First-principles data

DFT-PBEsol predicts that neutral tantalum on the hafnium site in HfTaSi (Pnma) (24-atom cell, from the pure elements) has a defect formation energy of 0.43 eV.

PBEsol+D3(BJ) gives a neutral Be vacancy in α-BeCl2 (Ibam) (30-atom cell) a net magnetic moment of the simulation cell (spin only) of 2 μB and a highest spin magnetic moment among all atomic sites of 0.226 μB.

CHGNet 0.3.0 (machine-learned potential) gives L12 PtAu3 (Pm-3m) an atomic volume of 17.4 Å³ per atom.

DFT-PBEsol predicts that sulfur on the phosphorus site in CuAu-ordered Ga2PAs (1 in 8) has an a-axis length of 3.940 angstrom, a unit-cell edge length c of 5.555 angstrom, a mean dopant-site bond length (CN = 4) of 2.462 angstrom and a per-atom volume change ΔV/V0 of 1.002 %.